{"formula": "gaseous Mo(iPrCp)2H2", "case": "name: dihydridobis(isopropylcyclopentadienyl)molybdenum", "xc": "G0W0@ωB97X-D3(BJ)//ωB97X-D3(BJ)", "remark": "not checked against measurements", "binding energy of occupied level 13 (counted from the highest, with levels of like energy grouped) [eV]": 13.2, "binding energy of occupied level 14 (counted from the highest, with levels of like energy grouped) [eV]": 13.4, "binding energy of occupied level 15 (counted from the highest, with levels of like energy grouped) [eV]": 13.7, "binding energy of occupied level 16 (counted from the highest, with levels of like energy grouped) [eV]": 13.7, "binding energy of occupied level 17 (counted from the highest, with levels of like energy grouped) [eV]": 14.2, "binding energy of occupied level 18 (counted from the highest, with levels of like energy grouped) [eV]": 14.6}
{"formula": "gaseous TiCl(NMe2)", "case": "name: chloro(dimethylamido)titanium", "xc": "G0W0@ωB97X-D3(BJ)//ωB97X-D3(BJ)", "remark": "not checked against measurements", "binding energy of occupied level 13 (counted from the highest, with levels of like energy grouped) [eV]": 23.3, "binding energy of occupied level 14 (counted from the highest, with levels of like energy grouped) [eV]": 23.5, "binding energy of occupied level 15 (counted from the highest, with levels of like energy grouped) [eV]": 27.6}
{"formula": "gaseous WOCl4(PMe3)", "case": "name: tetrachlorooxo(trimethylphosphine)tungsten", "xc": "G0W0@ωB97X-D3(BJ)//ωB97X-D3(BJ)", "remark": "not checked against measurements", "binding energy of occupied level 13 (counted from the highest, with levels of like energy grouped) [eV]": 13.3, "binding energy of occupied level 14 (counted from the highest, with levels of like energy grouped) [eV]": 13.8, "binding energy of occupied level 15 (counted from the highest, with levels of like energy grouped) [eV]": 14.2, "binding energy of occupied level 16 (counted from the highest, with levels of like energy grouped) [eV]": 14.2, "binding energy of occupied level 17 (counted from the highest, with levels of like energy grouped) [eV]": 14.6, "binding energy of occupied level 18 (counted from the highest, with levels of like energy grouped) [eV]": 14.7}
{"formula": "gaseous SiCl2(OSiH3)", "case": "name: dichloro(siloxo)silicon", "xc": "G0W0@ωB97X-D3(BJ)//ωB97X-D3(BJ)", "remark": "not checked against measurements", "binding energy of occupied level 13 (counted from the highest, with levels of like energy grouped) [eV]": 17.3, "binding energy of occupied level 14 (counted from the highest, with levels of like energy grouped) [eV]": 19.8, "binding energy of occupied level 15 (counted from the highest, with levels of like energy grouped) [eV]": 25.4, "binding energy of occupied level 16 (counted from the highest, with levels of like energy grouped) [eV]": 26.0, "binding energy of occupied level 17 (counted from the highest, with levels of like energy grouped) [eV]": 31.6}
{"formula": "gaseous VO(OMe)3", "case": "name: trimethoxooxovanadium", "xc": "G0W0@ωB97X-D3(BJ)//ωB97X-D3(BJ)", "remark": "not checked against measurements", "binding energy of occupied level 13 (counted from the highest, with levels of like energy grouped) [eV]": 30.4}
{"formula": "gaseous RuO3F2", "case": "name: difluorotrioxoruthenium", "xc": "G0W0@ωB97X-D3(BJ)//ωB97X-D3(BJ)", "remark": "not checked against measurements; spin-contaminated", "binding energy of occupied level 13 (counted from the highest, with levels of like energy grouped) [eV]": 31.9, "binding energy of occupied level 14 (counted from the highest, with levels of like energy grouped) [eV]": 35.8}
{"formula": "gaseous Rh(allyl)3", "case": "name: tris(allyl)rhodium", "xc": "G0W0@ωB97X-D3(BJ)//ωB97X-D3(BJ)", "remark": "not checked against measurements", "binding energy of occupied level 13 (counted from the highest, with levels of like energy grouped) [eV]": 15.9, "binding energy of occupied level 14 (counted from the highest, with levels of like energy grouped) [eV]": 16.3, "binding energy of occupied level 15 (counted from the highest, with levels of like energy grouped) [eV]": 18.1, "binding energy of occupied level 16 (counted from the highest, with levels of like energy grouped) [eV]": 18.6, "binding energy of occupied level 17 (counted from the highest, with levels of like energy grouped) [eV]": 21.4, "binding energy of occupied level 18 (counted from the highest, with levels of like energy grouped) [eV]": 24.9}
{"formula": "gaseous TiCp(OMe)3", "case": "name: (cyclopentadienyl)trimethoxotitanium", "xc": "G0W0@ωB97X-D3(BJ)//ωB97X-D3(BJ)", "remark": "not checked against measurements", "binding energy of occupied level 13 (counted from the highest, with levels of like energy grouped) [eV]": 15.2, "binding energy of occupied level 14 (counted from the highest, with levels of like energy grouped) [eV]": 15.3, "binding energy of occupied level 15 (counted from the highest, with levels of like energy grouped) [eV]": 17.8, "binding energy of occupied level 16 (counted from the highest, with levels of like energy grouped) [eV]": 18.3, "binding energy of occupied level 17 (counted from the highest, with levels of like energy grouped) [eV]": 21.5, "binding energy of occupied level 18 (counted from the highest, with levels of like energy grouped) [eV]": 22.8}
{"formula": "gaseous MoOCl(NH2)", "case": "name: amidochlorooxomolybdenum", "xc": "G0W0@ωB97X-D3(BJ)//ωB97X-D3(BJ)", "remark": "not checked against measurements; a ground state's spin is unsure", "binding energy of occupied level 13 (counted from the highest, with levels of like energy grouped) [eV]": 17.2, "binding energy of occupied level 14 (counted from the highest, with levels of like energy grouped) [eV]": 24.2, "binding energy of occupied level 15 (counted from the highest, with levels of like energy grouped) [eV]": 26.7, "binding energy of occupied level 16 (counted from the highest, with levels of like energy grouped) [eV]": 28.3}
{"formula": "gaseous PhCF3", "case": "name: trifluoromethylbenzene", "xc": "G0W0@ωB97X-D3(BJ)//ωB97X-D3(BJ)", "binding energy of occupied level 13 (counted from the highest, with levels of like energy grouped) [eV]": 16.6, "binding energy of occupied level 14 (counted from the highest, with levels of like energy grouped) [eV]": 17.3, "binding energy of occupied level 15 (counted from the highest, with levels of like energy grouped) [eV]": 19.0, "binding energy of occupied level 16 (counted from the highest, with levels of like energy grouped) [eV]": 19.9}
{"formula": "gaseous SnCl2(OEt)", "case": "name: dichloro(ethoxo)tin", "xc": "G0W0@ωB97X-D3(BJ)//ωB97X-D3(BJ)", "remark": "not checked against measurements", "binding energy of occupied level 13 (counted from the highest, with levels of like energy grouped) [eV]": 13.9, "binding energy of occupied level 14 (counted from the highest, with levels of like energy grouped) [eV]": 14.6, "binding energy of occupied level 15 (counted from the highest, with levels of like energy grouped) [eV]": 15.5, "binding energy of occupied level 16 (counted from the highest, with levels of like energy grouped) [eV]": 15.7, "binding energy of occupied level 17 (counted from the highest, with levels of like energy grouped) [eV]": 16.2, "binding energy of occupied level 18 (counted from the highest, with levels of like energy grouped) [eV]": 17.0}
{"formula": "gaseous Zn(iBu)", "case": "name: isobutylzinc", "xc": "G0W0@ωB97X-D3(BJ)//ωB97X-D3(BJ)", "remark": "not checked against measurements", "binding energy of occupied level 13 (counted from the highest, with levels of like energy grouped) [eV]": 16.5, "binding energy of occupied level 14 (counted from the highest, with levels of like energy grouped) [eV]": 18.5, "binding energy of occupied level 15 (counted from the highest, with levels of like energy grouped) [eV]": 21.5, "binding energy of occupied level 16 (counted from the highest, with levels of like energy grouped) [eV]": 22.3, "binding energy of occupied level 17 (counted from the highest, with levels of like energy grouped) [eV]": 25.2}
{"formula": "gaseous MoO2Cl(OiPr)", "case": "name: chloro(isopropoxo)dioxomolybdenum", "xc": "G0W0@ωB97X-D3(BJ)//ωB97X-D3(BJ)", "remark": "not checked against measurements", "binding energy of occupied level 13 (counted from the highest, with levels of like energy grouped) [eV]": 14.9, "binding energy of occupied level 14 (counted from the highest, with levels of like energy grouped) [eV]": 15.8, "binding energy of occupied level 15 (counted from the highest, with levels of like energy grouped) [eV]": 16.5, "binding energy of occupied level 16 (counted from the highest, with levels of like energy grouped) [eV]": 17.3, "binding energy of occupied level 17 (counted from the highest, with levels of like energy grouped) [eV]": 20.3, "binding energy of occupied level 18 (counted from the highest, with levels of like energy grouped) [eV]": 23.3}
{"formula": "gaseous TaCl5(NHMe2)", "case": "name: pentachloro(dimethylamine)tantalum", "xc": "G0W0@ωB97X-D3(BJ)//ωB97X-D3(BJ)", "remark": "not checked against measurements", "binding energy of occupied level 13 (counted from the highest, with levels of like energy grouped) [eV]": 16.4, "binding energy of occupied level 14 (counted from the highest, with levels of like energy grouped) [eV]": 17.1, "binding energy of occupied level 15 (counted from the highest, with levels of like energy grouped) [eV]": 18.2, "binding energy of occupied level 16 (counted from the highest, with levels of like energy grouped) [eV]": 22.3, "binding energy of occupied level 17 (counted from the highest, with levels of like energy grouped) [eV]": 24.0, "binding energy of occupied level 18 (counted from the highest, with levels of like energy grouped) [eV]": 24.5}
{"formula": "gaseous Ni(vtms)(CO)3", "case": "name: tricarbonyl(vinyltrimethylsilane)nickel", "xc": "G0W0@ωB97X-D3(BJ)//ωB97X-D3(BJ)", "remark": "not checked against measurements", "binding energy of occupied level 13 (counted from the highest, with levels of like energy grouped) [eV]": 15.2, "binding energy of occupied level 14 (counted from the highest, with levels of like energy grouped) [eV]": 15.8, "binding energy of occupied level 15 (counted from the highest, with levels of like energy grouped) [eV]": 15.8, "binding energy of occupied level 16 (counted from the highest, with levels of like energy grouped) [eV]": 16.2, "binding energy of occupied level 17 (counted from the highest, with levels of like energy grouped) [eV]": 16.4, "binding energy of occupied level 18 (counted from the highest, with levels of like energy grouped) [eV]": 18.8}
{"formula": "gaseous BMe2(OCH2CF3)", "case": "name: dimethyl(2,2,2-trifluoroethoxy)borane", "xc": "G0W0@ωB97X-D3(BJ)//ωB97X-D3(BJ)", "binding energy of occupied level 13 (counted from the highest, with levels of like energy grouped) [eV]": 16.8, "binding energy of occupied level 14 (counted from the highest, with levels of like energy grouped) [eV]": 17.1, "binding energy of occupied level 15 (counted from the highest, with levels of like energy grouped) [eV]": 18.1, "binding energy of occupied level 16 (counted from the highest, with levels of like energy grouped) [eV]": 19.4}
{"formula": "gaseous SiF2Cl", "case": "name: chlorodifluorosilyl radical", "xc": "G0W0@ωB97X-D3(BJ)//ωB97X-D3(BJ)", "remark": "not checked against measurements", "binding energy of occupied level 13 (counted from the highest, with levels of like energy grouped) [eV]": 37.9, "binding energy of occupied level 14 (counted from the highest, with levels of like energy grouped) [eV]": 38.4}
{"formula": "gaseous MoCl3(PMe3)", "case": "name: trichloro(trimethylphosphine)molybdenum", "xc": "G0W0@ωB97X-D3(BJ)//ωB97X-D3(BJ)", "remark": "not checked against measurements; a ground state's spin is unsure", "binding energy of occupied level 13 (counted from the highest, with levels of like energy grouped) [eV]": 12.7, "binding energy of occupied level 14 (counted from the highest, with levels of like energy grouped) [eV]": 13.1, "binding energy of occupied level 15 (counted from the highest, with levels of like energy grouped) [eV]": 13.2, "binding energy of occupied level 16 (counted from the highest, with levels of like energy grouped) [eV]": 14.7, "binding energy of occupied level 17 (counted from the highest, with levels of like energy grouped) [eV]": 15.3, "binding energy of occupied level 18 (counted from the highest, with levels of like energy grouped) [eV]": 15.9}
{"formula": "gaseous Pt(OH)2", "case": "name: dihydroxoplatinum", "xc": "G0W0@ωB97X-D3(BJ)//ωB97X-D3(BJ)", "remark": "not checked against measurements; a ground state's spin is unsure", "binding energy of occupied level 13 (counted from the highest, with levels of like energy grouped) [eV]": 14.8, "binding energy of occupied level 14 (counted from the highest, with levels of like energy grouped) [eV]": 16.5, "binding energy of occupied level 15 (counted from the highest, with levels of like energy grouped) [eV]": 18.4, "binding energy of occupied level 16 (counted from the highest, with levels of like energy grouped) [eV]": 30.4, "binding energy of occupied level 17 (counted from the highest, with levels of like energy grouped) [eV]": 31.1}
{"formula": "gaseous V(NMe2)2", "case": "name: bis(dimethylamido)vanadium", "xc": "G0W0@ωB97X-D3(BJ)//ωB97X-D3(BJ)", "remark": "not checked against measurements", "binding energy of occupied level 13 (counted from the highest, with levels of like energy grouped) [eV]": 14.8, "binding energy of occupied level 14 (counted from the highest, with levels of like energy grouped) [eV]": 15.2, "binding energy of occupied level 15 (counted from the highest, with levels of like energy grouped) [eV]": 15.4, "binding energy of occupied level 16 (counted from the highest, with levels of like energy grouped) [eV]": 15.7, "binding energy of occupied level 17 (counted from the highest, with levels of like energy grouped) [eV]": 19.6, "binding energy of occupied level 18 (counted from the highest, with levels of like energy grouped) [eV]": 22.7}
{"formula": "gaseous LaH(OEt)2", "case": "name: diethoxohydridolanthanum", "xc": "G0W0@ωB97X-D3(BJ)//ωB97X-D3(BJ)", "remark": "not checked against measurements", "binding energy of occupied level 13 (counted from the highest, with levels of like energy grouped) [eV]": 25.3, "binding energy of occupied level 14 (counted from the highest, with levels of like energy grouped) [eV]": 29.7}
{"formula": "gaseous MoHCl4", "case": "name: tetrachlorohydridomolybdenum", "xc": "G0W0@ωB97X-D3(BJ)//ωB97X-D3(BJ)", "remark": "not checked against measurements", "binding energy of occupied level 13 (counted from the highest, with levels of like energy grouped) [eV]": 25.0, "binding energy of occupied level 14 (counted from the highest, with levels of like energy grouped) [eV]": 25.5}
{"formula": "gaseous NiCl2(py)", "case": "name: dichloro(pyridine)nickel", "xc": "G0W0@ωB97X-D3(BJ)//ωB97X-D3(BJ)", "remark": "not checked against measurements", "binding energy of occupied level 13 (counted from the highest, with levels of like energy grouped) [eV]": 11.7, "binding energy of occupied level 14 (counted from the highest, with levels of like energy grouped) [eV]": 11.9, "binding energy of occupied level 15 (counted from the highest, with levels of like energy grouped) [eV]": 12.5, "binding energy of occupied level 16 (counted from the highest, with levels of like energy grouped) [eV]": 12.5, "binding energy of occupied level 17 (counted from the highest, with levels of like energy grouped) [eV]": 12.8, "binding energy of occupied level 18 (counted from the highest, with levels of like energy grouped) [eV]": 13.2}
{"formula": "gaseous AsOBr2", "case": "name: dibromooxoarsenic", "xc": "G0W0@ωB97X-D3(BJ)//ωB97X-D3(BJ)", "remark": "not checked against measurements", "binding energy of occupied level 13 (counted from the highest, with levels of like energy grouped) [eV]": 14.5, "binding energy of occupied level 14 (counted from the highest, with levels of like energy grouped) [eV]": 14.6, "binding energy of occupied level 15 (counted from the highest, with levels of like energy grouped) [eV]": 18.8, "binding energy of occupied level 16 (counted from the highest, with levels of like energy grouped) [eV]": 19.3, "binding energy of occupied level 17 (counted from the highest, with levels of like energy grouped) [eV]": 24.7, "binding energy of occupied level 18 (counted from the highest, with levels of like energy grouped) [eV]": 25.4}